r²SCAN gives AlFeCo2 in No. 123 a theoretical density of 7.33 g/cm³, an E_hull (compound itself excluded from the hull) of 31 meV atom⁻¹, an E_coh of 4.79 eV/atom and a Fermi-level density of states of 0.21 per eV per atom. In experiments on VO2 (P21/c), the density is 4.65 g/cm³ (specific gravity). r2SCAN+U predicts that VO2 in No. 87 has a theoretical density of 3.82 g/cm³ and an E_hull (compound itself excluded from the hull) of 60 meV atom⁻¹. r²SCAN gives PtCaO3 in No. 148 a theoretical density of 7.38 g/cm³ and an E_coh of 4.97 eV/atom. r²SCAN predicts that W8CuN12 in No. 149 has a theoretical density of 12.74 g/cm³, an E_hull (compound itself excluded from the hull) of 102 meV atom⁻¹, an E_coh of 6.39 eV/atom and a Fermi-level density of states of 0.03 per eV per atom. r2SCAN+U+rVV10 predicts that TiVO4 in C2/m has a theoretical density of 3.86 g/cm³ and an E_hull (compound itself excluded from the hull) of 22 meV atom⁻¹. r²SCAN predicts that HfScSi4 in No. 38 has a theoretical density of 5.64 g/cm³, an E_hull (compound itself excluded from the hull) of 22 meV atom⁻¹, an E_coh of 5.40 eV/atom and a Fermi-level density of states of 0.25 per eV per atom. r²SCAN gives Hg7TiMg8 in No. 123 a theoretical density of 8.44 g/cm³, an E_hull (compound itself excluded from the hull) of 46 meV atom⁻¹, an E_coh of 1.52 eV/atom and a Fermi-level density of states of 0.25 per eV per atom. r2SCAN+rVV10 predicts that Al2Zn5Hg2Se6S4 in No. 115 has a theoretical density of 5.24 g/cm³, an E_hull (compound itself excluded from the hull) of 104 meV atom⁻¹ and an E_coh of 3.16 eV/atom.